Calculated properties

Cu₂LuLaO₂Se₂ [P4mm], uniaxially strained by -0.8% along [100]
functional: r2SCAN+D4
volume: 16.7 Å³ per atom

AuLiZn₆Pt₄ [I4/mmm]
functional: MACE-MPA-0 (machine-learned potential)
formation energy: -0.49 eV per atom

Mn₃Te₄ [R-3m]
functional: rVV10
bulk modulus: 33 GPa

Sc₃SeP₂ [Immm]
functional: DFT-r2SCAN
lowest optical phonon at the zone centre (negative if imaginary): 131.3 cm⁻¹